Calculated properties

RPBE ΔSCF on r2SCAN+rVV10 geometries run on adsorbate-free Mo(110), O atom (in CO; bonded to C, and to 2 Mo of the surface) of the adsorbed product of the step CoCp(CO)2 → Co(C5H5)(CO)* + CO*, adsorbed at a surface density of 0.89 × 10¹⁴ per cm² (remark: not checked against measurements; the product may have lower forms) finished: core-level O 1s binding-energy shift (relative to O bonded to C in gaseous CoCp(CO)2, after adding the adsorbate-free surface's work function) = -2.75 eV
harmonic transition-state theory on optB88-vdW//rev-vdW-DF2 run on the reaction SiI3* → SiI2* + I* on Co/Si-terminated CoSi(100) precovered with 7.7 O per nm², 1.17 nm² cell (remark: the same calculation in rev-vdW-DF2 missed its lab check on clean surfaces' barriers; the surface itself rearranges; the layer rearranges into a lower form than its reference; the layer rearranges into a higher form than its reference, and a lower one may exist; the layer has a lower arrangement that the search missed; the saddle has no imaginary mode on a rigid slab; may be too fast, as any rise to the separated fragments isn't counted) finished: log10(k_rev/s⁻¹) at 300 °C, per site at unit coverages = 3.1
ωB97M-V/SMD//B3LYP-D4 with no outer waters run on monoanion [Cu(C6H5O7)(H2O)3]⁻ in water solution, octahedral, doublet, ligand bound by 1 alcohol OH and 2 carboxyl O, protonated at coordinated alcohol O; ligand, in any protonation state: citrate finished: Wiberg bond order between copper and the coordinated carboxyl oxygen = 0.23, Wiberg bond order from Cu to the ligand's alcohol OH = 0.06, lowest Cu–OH2 Wiberg bond index = 0.06, maximum copper–water bond order (Wiberg) = 0.15
ωB97M-V//r2SCAN+rVV10 run on model SiOCH: methylated a-SiO2, 2.8 Si-CH3 nm⁻², 1.4 OH nm⁻², reaction O-H* + HfCp2Cl2 → O-Hf(C5H5)2Cl* + HCl (HfCp2Cl2 = dichlorobis(cyclopentadienyl)hafnium), in-plane cell area 1.45 nm² (remark: r2SCAN+rVV10 missed its lab check on barriers; one patch of a glass that a learned potential made; the slab may have a lower form) finished: ΔE‡ (from the adsorbed state) = 0.68 eV, E_TS relative to the separated reactants = -0.29 eV